monoclinic I₃OSb (space group C2/m, monoclinic) by r²SCAN+D3(BJ) → average distance from the Sb site to its 2 nearest neighbors 1.983 Å
monoclinic InS₂Sb (space group P2/m, monoclinic) by PBEsol → average distance from the Sb site to its 2 nearest neighbors 2.727 Å
monoclinic Ag₂Cs₃KSb₂ (space group Pm, monoclinic) by HSE06 → average distance from the Sb site to its 2 nearest neighbors 2.707 Å